{"compound": "In3AlN2As2", "space_group": "Pm", "system": "on the lattice of Ga3AlN2As2", "method": "DFT-PBEsol", "N(E) within ~0.2 eV of E_F [states/eV per atom]": 0.200}
{"compound": "CoPtPd2Si5", "space_group": "P3m1, No. 156", "system": "-1.5% uniaxial strain parallel to [0001]", "method": "HSEsol+SOC", "N(E) within ~0.2 eV of E_F [states/eV per atom]": 0.289, "strain energy per atom [meV per atom]": 1.497, "uniaxial tensile stress (negative in compression) [GPa]": -2.162}